Q: What does GGA-PBEsol give for the (110) surface of B2 RuAl (space group Pm-3m) (10.6-Å-thick slab)?
A: The electronic density of states near the Fermi level (within about 0.2 eV) is 0.983 states/eV per atom.

Task: estimate the LDA result for the (100) surface of GeTiO4 (space group Cmmm) (12.8 Å film).
Answer: ionization energy 7.90 eV

Q: What does PBE+D3(BJ) give for a sheet of NbMoSe4 (space group Cm) (1 layer)?
A: The mean nearest-neighbor separation is 2.552 angstrom, the height difference Δz between the highest and lowest atoms is 3.384 angstrom, the cell length a is 3.362 angstrom and the length of lattice vector b is 5.824 angstrom.

Task: estimate the r²SCAN result for a neutral Zr vacancy in PbFCl-type ZrOS (relative to the pure elements, supercell of 24 atoms).
Answer: formation enthalpy 11.53 eV

Q: What does GGA-PBE give for the (001) surface of karrooite (MgTi2O5) (15.2-Å-thick slab)?
A: The conduction band minimum below the vacuum level is 3.92 eV.

Task: estimate the PBE+D3(BJ) result for ordered Na0.5Li0.5Se (space group P3m1).
Answer: orientationally averaged effective hole mass (harmonic average) 1.001 m_e

Task: estimate the GGA-PBE result for the (010) surface of IrNiSi2 (space group Pmc21) (6.0 Å film).
Answer: electron work function 4.79 eV

Task: estimate the HSE06@PBE result for a 2D sheet of BiSbSTe2 (space group R3m) (2 monolayers).
Answer: calculated bandgap 0.67 eV